Simulation summary

## FeIr4Zn, film, in (110) orientation,, ca. 8 Å thick, outermost iron exchanged for osmium
GGA-PBEsol results
mean density of states in a window of roughly ±0.2 eV centred on EF: 1.085 states/eV per atom
spin polarisation near the Fermi level: -4.96 %
largest on-site spin moment: 1.875 μ_B

## monoclinic Ti4MnCo [P2/m, #10]
GGA-PBEsol results
cell volume per atom: 14 A^3/atom

## TaPt2, film, in (001) orientation,, ca. 10 Å thick, outermost platinum exchanged for nickel
r2SCAN meta-GGA results
mean density of states in a window of roughly ±0.2 eV centred on EF: 0.626 states/eV per atom

## NbCoNiAl [F-43m]
HSE06 hybrid DFT results
computed band gap: 0.0 eV

## monoclinic MgCd2STe2 [Cm, #8], Sb incorporated on the Te sublattice (Sb_{Te}) (next to 2 Cd and 2 Mg), substitution level 1/12
r2SCAN meta-GGA results
remark: doubtful
ΔE_sub: 2.2 eV

## (11-20) trigonal MoAlN2 surface [P3m1, #156], film thickness 6.0 Å
r2SCAN meta-GGA results
ionization energy: 3.8 eV

## triclinic VMo2S4 [P-1, #2], Ta incorporated on the vanadium sublattice (Ta_{V}), substitution level 1/4
HSE06 hybrid DFT results
remark: doubtful: the cells may differ in a second way, such as a distortion that only some of them made, so their differences needn't come from the stated change
mean density of states in a window of roughly ±0.4 eV centred on EF: 0.106 states/eV per atom

## orthorhombic Cd4S3Se [Pmn2_1, #31], Al incorporated on the Cd sublattice (Al_{Cd}) (site 1 of 3), substitution level 1/16
GGA-PBEsol results
ΔE_sub: -0.1 eV